At the rev-vdW-DF2 level, Cr2Ni3Pt3 in Fmmm shows a mean density of states in a window of roughly ±0.4 eV centred on E_F of 1.257 states/eV per atom, a spin polarization ratio near the Fermi energy of 61.52 % and a largest single-site spin moment (m_max) of 2.530 Bohr magnetons.
At the DFT-LDA level, Nb10GaGe in C2/m shows a mean density of states in a window of roughly ±0.4 eV centred on E_F of 0.880 states/eV per atom.
At the DFT-LDA level, Sc₆AlGaSi₄ in C2/m (+1.6% biaxial strain in the (001) plane) shows a mean density of states in a window of roughly ±0.4 eV centred on E_F of 0.595 states/eV per atom.
At the r2SCAN+SOC level, NiPt₂Au₉ in C2/m (-1.5% biaxial strain in the (001) plane) shows a mean density of states in a window of roughly ±0.4 eV centred on E_F of 0.498 states/eV per atom.
According to HISS, Hf₂MoC₃ in C2/m has a mean density of states in a window of roughly ±0.4 eV centred on E_F of 0.155 states/eV per atom.
At the DFT-LDA level, Hf5ZrC in Cm shows a mean density of states in a window of roughly ±0.4 eV centred on E_F of 0.881 states/eV per atom.
At the HISS+SOC level, PdTe₂Se₃ in Pm shows a mean density of states in a window of roughly ±0.4 eV centred on E_F of 0.182 states/eV per atom.
According to r²SCAN, HgBiAs in P3m1 has a mean density of states in a window of roughly ±0.4 eV centred on E_F of 0.225 states/eV per atom.
At the HSE level, NaLiScMnSe4 in P2/m shows a mean density of states in a window of roughly ±0.4 eV centred on E_F of 0.181 states/eV per atom, a spin polarization ratio near the Fermi energy of 90.13 %, a largest single-site spin moment (m_max) of 4.342 Bohr magnetons and an excess enthalpy over a mechanical mixture of P2/m Li₂ScMnSe₄ and P2/m Na₂ScMnSe₄ of 15.79 meV per atom.
According to r2SCAN-L, ZrNbN2 in C2/m has a mean density of states in a window of roughly ±0.4 eV centred on E_F of 0.461 states/eV per atom.
According to r²SCAN, CrCo₃Ni in Cm (remark: doubtful) has a mean density of states in a window of roughly ±0.4 eV centred on E_F of 0.973 states/eV per atom, a spin polarization ratio near the Fermi energy of -51.97 %, a max. Γ phonon freq. (computed cell) of 274.9 cm-1, a largest single-site spin moment (m_max) of 2.586 Bohr magnetons and an excess enthalpy over a mechanical mixture of I4/m CrCo₄ and I4/m CrNi₄ of -14.45 meV per atom.
According to r²SCAN, AuPdSb in P213 (remark: doubtful) has a mean density of states in a window of roughly ±0.4 eV centred on E_F of 0.401 states/eV per atom.
According to PBEsol+SOC, FePd3 in P4/mmm has a mean density of states in a window of roughly ±0.4 eV centred on E_F of 1.049 states/eV per atom, a largest single-site spin moment (m_max) of 3.262 Bohr magnetons and a highest atom-resolved orbital moment m_L in absolute value of 0.067 Bohr magnetons. Experiment gives FePd3 (Cu3Au type, Pm-3m) an ordered moment of 2.86 μB (for Fe).
At the r2SCAN+SOC level, VAl in Cmmm shows a mean density of states in a window of roughly ±0.4 eV centred on E_F of 0.647 states/eV per atom.
According to AM05, lithium auride (LiAu) in P4/mmm (3 + 3 superlattice) has a mean density of states in a window of roughly ±0.4 eV centred on E_F of 0.294 states/eV per atom.
According to GGA-PBEsol, LaEu₃Fe₄C₄ in I4mm has a mean density of states in a window of roughly ±0.4 eV centred on E_F of 1.726 states/eV per atom, a spin polarization ratio near the Fermi energy of 51.02 %, a VRH shear modulus G of 37.06 GPa, an E_Hill of 92.34 GPa, an elastic constant C11 of 210.4 GPa and an elastic constant C12 of 10.37 GPa.